First-principles data

crystal & symmetry & theory & remark & result & measured \\
\hline
GeTeCl$_2$ & P2$_1$/m & r²SCAN+rVV10 & - & net magnetic moment μ 0.00 μ_B/atom & - \\
Si2O(BO3)2 & Cm & HSE06 & - & calculated direct gap E$_g$^dir 7.65 eV; D$_{calc}$ 1.69 g/cm3; E$_{compound}$ − E$_{competing}$ phases 18 meV/atom & - \\
ferroelectric LiTaO$_3$ & R3c & r2SCAN & - & shear modulus μ 93 GPa; elastic modulus 226 GPa & shear modulus 92.02 GPa (trigonal, 298 K, Hill average of measured adiabatic single-crystal elastic constants), Young's modulus 200 GPa (approximate value) \\
GdV$_2$O$_4$ & Fddd & harmonic phonons (r²SCAN+U, with PBEsol+U's Born charges) & - & lowest optical phonon frequency at Γ from r2SCAN+U (negative if imaginary) 74 cm⁻¹; mean phonon wavenumber at the r²SCAN+U level 329 cm⁻¹; r2SCAN+U ZPE 61.2 meV/atom; phonon ω$_{max}$ (r2SCAN+U) 654 cm⁻¹; r2SCAN+U lattice heat capacity per unit volume at 298 K in the harmonic approximation 2.86 MJ/(m³·K) & - \\
perovskite LaTiO$_3$ & Pnma & r2SCAN & - & bandwidth of hyperbolic dispersion 0.00 eV; chroma 12; CIE L* 44; color coordinate a* 3; CIELAB b* 11; planar-surface α$_s$ 75 % & - \\
Mg2ZnN2 & I4/mmm & HSEsol & - & net magnetic moment μ 0.00 μ_B/atom & - \\
Mg$_{10}$N(001) surface & C2/m & r2SCAN & - & surface energy 0.67 J m⁻² & - \\
La$_3$VO$_6$ & Cmc2$_1$ & r²SCAN+U & without scattering by spins & r2SCAN+U phonon thermal conductivity in the a direction at room temperature from Boltzmann transport theory 2.54 W m-1 K-1; b-axis κ$_L$ at room temperature from the phonon BTE with r2SCAN+U 2.13 W m-1 K-1; lattice thermal conductivity along the c axis at room temperature (BTE, r2SCAN+U) 3.36 W m-1 K-1; largest eigenvalue of κ$_{lat}$ (r2SCAN+U, phonon BTE, T = 300 K) 3.36 W m-1 K-1; orientation-averaged κ$_{ph}$ at room temperature with all elements monoisotopic (Boltzmann transport, r2SCAN with a Hubbard U correction) 2.68 W m-1 K-1 & - \\
Sc2O2S & P63/mmc & r2SCAN & - & r2SCAN harmonic volumetric specific heat at 298 K 2.44 MJ/(m³·K) & - \\
CrZrV$_2$O$_6$ & R3 & r2SCAN & - & B$_0$ 205 GPa & - \\
alpha-NaAlO$_2$ & - & r2SCAN & - & formation energy per atom -2.79 eV atom⁻¹ & NaAlO2 (Pna21): formation enthalpy -1133 kJ/mol (298 K) \\
Ag2MgSnTe4 & I-4 & r2SCAN & - & mean atomic volume 33.6 Å3/atom & - \\